Simulation summary

PtK2Sb2(100) surface [Cmcm, orthorhombic], 13.8 Å film
functional: HISS
remark: doubtful: the cells may differ in a second way, such as a distortion that only some of them made, so their differences needn't come from the stated change
calculated E_gap: 1.32 eV

BiSc2Te [R-3m, rhombohedral], neutral Te vacancy (V_Te), 28-atom cell
functional: r2SCAN meta-GGA
average outward displacement of the defect's nearest neighbors: -0.008 angstrom
maximum displacement of a host atom from its unrelaxed position: 0.024 angstrom

InBa2(010) surface [Pnma, orthorhombic], 11.7 Å film
functional: PET-OMat-S (machine-learned potential)
surface energy per unit area: 0.32 J/m²

Zn3SSeTe(100) surface [Imm2, orthorhombic], 8.1 Å film
functional: DFT (PBEsol)
E_vac − E_VBM: 5.29 eV

InCsBr3(10-10) surface [R-3, rhombohedral], 7.0 Å film
functional: HSE06 hybrid DFT
E_vac − E_VBM: 5.35 eV

CsBr2 [I4/mmm]
functional: r2SCAN meta-GGA
calculated E_gap: 2.22 eV

AlNb4GeC2(11-20) surface [P-6m2, hexagonal], 6.3 Å film
functional: r2SCAN meta-GGA
vacuum work function: 3.76 eV

TiRb2Cl4Br2 [I4/mmm, tetragonal]
functional: r2SCAN meta-GGA
remark: doubtful
harmonic average of the effective mass of holes over crystal directions: 1.373 m₀

Nb7B6S [P-1], far pair
functional: rVV10
average DOS within approximately ±0.4 eV of the Fermi level: 0.383 states/eV per atom

CuAsSe2(100) surface [Pna21, orthorhombic], 11.4 Å film
functional: DFT (PBEsol)
calculated min. direct gap: 0.674 eV

Mg6Ga5N [R-3c], neutral Ga vacancy (10-fold site), 24-atom cell, from the pure elements
functional: DFT (PBEsol)
formation energy E_f: 0.59 eV

CaTiF6 [Fm-3m], (001) surface, 16.5 Å film
functional: DFT (PBEsol)
electron affinity: 4.70 eV